Q: What does r2SCAN ΔSCF on r2SCAN+rVV10 geometries give for a C atom (bonded to 3 H, and to Al of the surface) of intact adsorbed InMe3 on AlN(0001), with three F for every four top Al atoms (coverage 1.00 per nm²) (remark: not checked against measurements; the slab has an unscreened polarization field; partly dissociated, with a bond stretched by over 18%; at best metastable, as a reacted form is lower; a bond of the surface opens)?
A: The core-level C 1s binding-energy shift (relative to C bonded to 3 H and In in gaseous InMe3) is 0.04 eV, the initial-state part of the C 1s shift (relative to C bonded to 3 H and In in gaseous InMe3) is 1.14 eV and the final-state (screening) part of the C 1s shift (relative to C bonded to 3 H and In in gaseous InMe3) is -1.10 eV.

Task: estimate the rev-vdW-DF2 result for Ru/Si-terminated CsCl-type RuSi(110) precovered with 10.3 F per nm², with RuF5 adsorbed (in-plane cell area 0.97 nm²) (remark: the surface itself rearranges; the layer rearranges into a lower form than its reference; an adsorbed state may be short-lived; the layer has a lower arrangement that the search missed; the search may have missed a lower arrangement of the layer; may include a further rebuilding of the surface; the layer is metastable).
Answer: net Bader charge on the adsorbate -1.91 e, work function change on adsorption 0.35 eV and highest harmonic wavenumber of the adsorbate 610 cm-1

Task: estimate the rev-vdW-DF2 result for the reaction of adsorbed Si2H6 with adsorbed F to give adsorbed SiH3SiH2 and adsorbed HF on Ru(0001) pre-covered with 11.8 F atoms per nm² (in-plane cell area 1.02 nm²) (remark: this method missed its lab check on clean surfaces' barriers; an adsorbed state may be short-lived; only an estimate, as no saddle converged).
Answer: reverse activation barrier from the separately adsorbed products 2.04 eV

Q: What does r2SCAN+rVV10 give for the band of the bend of OH bonded to Si (mixed with the Si-O stretch of OH bonded to Si; motion of the slab's own bonds; one mode per cell) at the reacting site after the step O-H* + SiH2I2 → O-SiH2I* + HI on OH-terminated amorphous SiO2 (4.1 OH nm⁻²) (in-plane cell area of 1.5 nm²) (remark: such values missed their lab check in r2SCAN+rVV10; one small patch, and a learned potential made the glass; the product may have lower forms)?
A: The harmonic wavenumber is 956 cm-1.

Q: What does HSE06 at r2SCAN's lattice give for a hafnium-on-germanium substitution paired with a silicon-on-germanium substitution in α-quartz germania (charge 0, C1 symmetry, local vibrational mode: the 2nd highest of 9, mainly a stretch of O-Si) (remark: its lab check passed, but had no case like this; may lie within the host's longitudinal optical band)?
A: The harmonic wavenumber is 1043 cm-1.

Q: What does LDA give for polar orthorhombic (Pca21) Hf0.5Zr0.5O2 with La on 12.5% of the cation sites and Mo on 6.25% of the cation sites (stress-free, one quasi-random Hf13Zr13La4Mo2O64 cell, lowest unconstrained path found for polarization reversal in 32 formula units) (remark: not checked against measurements; the path passes a structure below both polar states; its saddle is one of uniform reversal)?
A: The switching barrier is 6.4 meV per formula unit.

Q: What does optB86b-vdW on r2SCAN geometries give for interstitial Cr in NbC (Fm-3m) (remark: not checked against measurements)?
A: The solution energy (against bulk Cr) is 5.78 eV.

Q: What does PBEsol give for Y substituting for Ta at a ⟨100⟩ edge dislocation in Ta (tantalum metal) (Im-3m, #229) (slip vector ⟨100⟩ on (011), line sense along ⟨011⟩, one defect per 9.3 Å of dislocation length) (remark: the same calculation in r2SCAN missed its lab check)?
A: The binding energy to the dislocation (positive if they attract) is 2.29 eV.

Q: What does r2SCAN+rVV10 give for F on Se's site in rhombohedral Bi2Se3 (R-3m) (on the 6c site with 3 Bi neighbours at a mean 2.85 Å)?
A: The distance from the F atom to its nearest neighbour, Bi (charge +1) is 2.50 Å and the displacement of the F atom from the lattice site (charge +1) is 0.89 Å.

Q: What does r2SCAN give for the (100) surface plane of BN (boron nitride) (F-43m, #216) (B atom 1.77 Å below the topmost atom on the B-terminated side of a relaxed 18.0 Å thick (1×1) slab, other side N-terminated, cleaved between planes 0.90 Å apart) (remark: may depend on the slab's thickness)?
A: The outward displacement from the bulk site is -0.01 Å, the lateral displacement from the bulk site is 0.00 Å, the Bader charge is 2.24 e, the shortest B-N distance is 1.557 Å and the atomic magnetic moment is 0.03 μB.

Q: What does r2SCAN on HSE06 geometries give for a carbon-on-oxygen substitution paired with a gallium-on-hafnium substitution in ordered Hf0.5Zr0.5O2 (Pc, #7) (polar orthorhombic phase, Hf and Zr in alternate (001) planes, charge 0, spin 1/2, on the O site with 2 Hf and 1 Zr at a mean 2.11 Å, about C1 symmetry, nucleus: Hf with 7 O at 2.09 to 2.29 Å, 3.06 Å from the atom with the most spin) (remark: this charge is never the stable one; the isotropic part lacks core polarization)?
A: The isotropic ¹⁷⁷Hf hyperfine coupling a is 22.6 MHz and the axial ¹⁷⁷Hf hyperfine coupling b (A∥ = a + 2b) is 1.07 MHz.

Q: What does HSE06 give for Ba on As's site in α-As2Te3 (C2/m) (on the 4i site with 3 Te neighbours at a mean 2.67 Å, with the pure elements as reservoirs) (remark: a lower state may be missing; not converged with the cell's size; not checked against measurements)?
A: The formation energy with Fermi level at valence band top (charge +1) is -2.74 eV.

Q: What does r2SCAN on HSE06 geometries give for an yttrium-on-zirconium substitution in ZrSiO4 (zirconium orthosilicate) (I41/amd, #141) (charge 0, spin 1/2, about C1 symmetry, nucleus: Zr with 8 O at 2.06 to 2.31 Å, 2.13 Å from the atom with the most spin) (remark: the defect's images may have set the spin's place)?
A: The quadrupole coupling eQVzz/h of ⁹¹Zr is -23.0 MHz and the net spin on the atom (in its Voronoi cell) is -0.013 electrons.

Task: estimate the r2SCAN on r2SCAN+rVV10 geometries result for the reaction Ta-N + H2 → Ta-H + H-N of one molecule with one Ta-N bond in amorphous phase of Ta3N5 (at one 2.2 Å bond selected for low transition-state and product energies, attacked Ta coordinated by 6 N, leaving N by 3 Ta, Ta–N–Ta angles of 94° and 172° to the breaking bond) (remark: the same calculation in r2SCAN+rVV10 missed its lab check on reaction energies; a learned potential made the glass; other bonds change too; the search is unsure in glasses with a metal; the attacked bond doesn't fully break).
Answer: reaction energy (from the free gas and the empty glass, negative if favourable) -0.23 eV

Task: estimate the r2SCAN with semicore states result for an O atom (bonded to 4 In at 2.09 to 2.39 Å) in amorphous In-Ga-Zn oxide (In:Ga:Zn = 10:1:1) (defect-free, quenched sample 7) (remark: such values missed their lab check; a learned potential made the glass).
Answer: quadrupole coupling C_Q of ¹⁷O -1.86 MHz

Task: estimate the DD-r2SCAN result for Si on Zr's site next to Sr on Zr's site in monoclinic ZrO2 (P21/c) (in its lowest form at each charge) (remark: not checked against measurements).
Answer: relaxation volume (charge -2, Fermi level at the valence band top) 23.2 Å³, relaxation volume (charge -2, Fermi level at the conduction band bottom) 22.5 Å³, slope of the formation energy with tensile biaxial strain in the (001) plane (charge -2, Fermi level at the valence band top) -133 meV/% and slope of the formation energy with tensile strain under uniaxial stress along [100] (charge -2, Fermi level at the valence band top) -171 meV/%

Task: estimate the r2SCAN+rVV10 result for the band of the rock of CH3 bonded to Sn (the lower in wavenumber of 2 such; 3 modes per cell) at the reacting site before the step O-SnMe3* + H2O → O-SnMe2(OH)* + CH4 (earlier: SnMe4 binds at O-H and loses Me as CH4) on OH-terminated amorphous InGaZnO4 (6.9 OH nm⁻²) (in-plane cell area of 1.2 nm²) (remark: such values missed their lab check in r2SCAN+rVV10; one small patch, and a learned potential made the glass).
Answer: harmonic wavenumber (intensity-weighted mean) 724 cm-1 and harmonic wavenumber with D in place of H 550 cm-1

Q: What does r2SCAN+rVV10 give for the band of the bend of CH bonded to two C and Hf (the 6th highest in wavenumber of 6 such; 2 modes per cell) at the reacting site after the step Si-H* + Hf(MeCp)2Me(OMe) → Si-Hf(MeCp)2(OMe)* + CH4 on hydrogen-terminated silicon (100)-(2×1) with one hydrogen atom at each end of every dimer (in-plane cell area of 1.2 nm²) (remark: the product may have lower forms)?
A: The harmonic wavenumber of the band's lowest mode is 798 cm-1 and the harmonic wavenumber of the band's highest mode is 806 cm-1.

Task: estimate the r2SCAN+rVV10 with HSE06 band edges result for Bi on Te's site in trigonal Te (P3121) (in the growth that favours it most, with chemical potentials relative to the elements of -0.67 eV for Bi and 0 eV for Te) (remark: an unsure finite-size correction; not checked against measurements).
Answer: formation energy with Fermi level at valence band top (charge -1) 0.96 eV and formation energy with Fermi level in mid gap 0.66 eV

Task: estimate the rev-vdW-DF2 on r2SCAN+rVV10 geometries result for single Zr atom on free-standing ML 1T-ZrS2 with a top-bottom S vacancy pair at the shortest possible separation (remark: not checked against measurements; the empty opening is metastable; assumes that the spin changes freely).
Answer: barrier to pass through the sheet from where it lands 1.66 eV and barrier to pass through the sheet from its deepest site 2.26 eV

Q: What does PBEsol ΔSCF on r2SCAN+rVV10 geometries give for a Zr atom (in Cl2Zr; bonded to 2 Cl, and to 3 N of the surface) of reacted ZrCl4 (split into Cl2Zr (on N and Si) and 2 × Cl (on Si)) on pristine β-Si3N4(10-10) (θ = 0.76 nm⁻²) (remark: its lab check passed, but had no case like this; its calibration, in a metal, may not carry over; other products may be lower; less sure, as electrons probably drifted into a level that the hole pulls down; less sure for a transition metal in a compound)?
A: The core-level Zr 3d5/2 binding energy (from the vacuum level of the adsorbate-free surface, calibrated to one measured line) is 187.37 eV.

Task: estimate the r2SCAN molecular dynamics result for the recoil ejection of N from the surface of (111) surface of copper, initially bare, with 18.2 nitrogen atoms added per square nanometer (outward normal impulse on an outermost nitrogen atom bound to the surface via 4 copper neighbors, recoil energy 6.513 eV, one trajectory in a 0.66 nm² simulation cell at 0 K).
Answer: force pulling the N back (at 76.19 fs) 0.06 eV/Å

Task: estimate the PBEsol ΔSCF on r2SCAN+rVV10 geometries result for a surface Co atom (bonded to 9 Co, and to Mo of the adsorbate; 0.1 Å below the adsorbate-free surface's top heavy atom) beside the adsorbed product of the step MoO2Cl2 → MoO2Cl* + Cl* on adsorbate-free Co(0001) (θ = 1.19 nm⁻²) (remark: its lab check passed, but had no case like this; the product may have lower forms; about the mean of a spin-split line).
Answer: core-level Co 2p3/2 binding-energy shift (relative to the substrate's own line) 0.15 eV

Q: What does r2SCAN give for a C dangling bond (backed by three Si) with added Br near the interface of SiO2 on the polar faces of 4H-SiC (0.9 Å into the 4H-SiC from interface 2, the C face, (000-1), of 4H-SiC against SiO2) (remark: one site in one model; shallow levels aren't counted; a lower structure may be missing; its depth differs with its charge)?
A: The stable charge across the gap of 4H-SiC is 0.00 e.